DFT results

Compound, System, Theory, Remark, Adsorption energy (negative if bound) [eV]
MoO2Br2 adsorbed on Mo(321) precovered with 10.8 H per nm², 1.11 nm² cell, rev-vdW-DF2, this method missed its lab check on clean surfaces; it may split as it lands; a ligand has nearly left the adsorbed molecule, -5.02